Calculated properties

We ran HSE06-D3(BJ)//r²SCAN+rVV10 on the reaction [C6H5N]H* + Hf(NMe2)4 → [C6H5N]Hf(NMe2)3* + HNMe2 (Hf(NMe2)4 = tetrakis(dimethylamido)hafnium) at a full inhibitor layer of aniline (bound by aniline + OH* → C6H6N* + H2O; 3.9 per nm²), less one molecule per cell, on amorphous Ta<sub>2</sub>O<sub>5</sub> surface bearing 4.7 OH groups per nm² (supercell area of 1.27 nm²) (remark: not checked against measurements; one patch of a glass that a learned potential made; the slab has a lower form) and found that its reaction energy with the products still adsorbed, referenced to the separated reactants is -0.52 eV and its reaction energy including product desorption, relative to the separated reactants is -0.26 eV.
When a C atom (bonded to 3 H and Al; one of 2 alike) of intact adsorbed AlMe2Cl on bare amorphous InGaZnO<sub>4</sub> substrate (surface concentration Γ = 0.86 nm⁻²) is calculated with r²SCAN on r²SCAN+rVV10 geometries (remark: one small patch, and a learned potential made the glass; at best metastable, as a reacted form is lower), the ground-state Bader charge of C is -0.66 e, the C Bader charge (core-hole state, incl. hole charge) is -1.35 e, the gain in QTAIM electron population of the adsorbate due to the core hole (exaggerates the charge transfer) is 0.11 and the CLS_max − CLS_min for C 1s over like atoms (initial state) is 0.07 eV.
When TaN [P-6m2] (WC-type structure, under a constant hydrostatic tension of 2 GPa, in tension along [0001], other stresses relaxed, stress and strain counted from the hydrostatic state) is calculated with r²SCAN (remark: not checked against measurements; in r2SCAN an instability sets in before the peak), the ideal tensile strength (ITS, first local maximum in true stress) is 118.2 GPa and the critical engineering strain ε<sub>c</sub> at peak tensile stress is 32.5 %.
When OH⁻-mediated Ga–P bond scission in the GaP model cluster Ga(OH)<sub>2</sub>(H<sub>2</sub>O)-PH<sub>2</sub> in water (1 further explicit water, etchant at 1 mol/L, hydrolysis) is calculated with ωB97M-V/SMD//B3LYP-D4 (remark: this method missed its lab check; includes the metal's uptake of water; the metal may hold too few waters; with so few waters the separated reactants lie too high, so the etchant seems too reactive), the reactant-complex free energy at 25 °C, referenced to the free reactants is -74.5 kJ/mol, the Gibbs free energy of the first transition state (Ga-O bond formation and Ga-P bond cleavage) relative to the separated reactants at 25 °C is 24.9 kJ/mol, the Gibbs energy of the intermediate relative to the separated reactants (with the bond broken and no new group other than water on the metal, 25 °C) is 2.5 kJ/mol and the Gibbs free energy change from the separated reactants to the product complex at 25 °C is -89.0 kJ/mol.